DFT results

1. CdZn3Se2Te2 (Pm, monoclinic), biaxial ε_∥ = -3.6%, (010) plane: PET-MAD-S 1.6 (machine-learned potential) (remark: without LO-TO splitting) highest-frequency Γ mode without LO–TO splitting 228 cm^-1
2. Mg2ScTaO6 (R3), +1.5% biaxial strain in the (0001) plane, other dimensions held: r2SCAN lowest zone-centre optic mode frequency (negative when imaginary) 188.9 cm^-1, mean electronic dielectric constant ε_∞ 4.009, mean long-wavelength refractive index 2.002, n_e − n_o -0.040